[HSE06 on r2SCAN geometries] amorphous InGaZnO4 generated with a cooling rate of 270 K/ps, Ga atom (bonded to 4 O; 3.82 Å from the defect) at interstitial H (charge +1; as a hydroxyl; nearest metals Ga at 2.5 Å, Zn at 2.5 Å, Ga at 2.7 Å, Ga at 3.4 Å and In at 3.4 Å) (remark: such values missed their lab check; a learned potential made the glass): ⁷¹Ga QCC (C_Q) = -24.7 MHz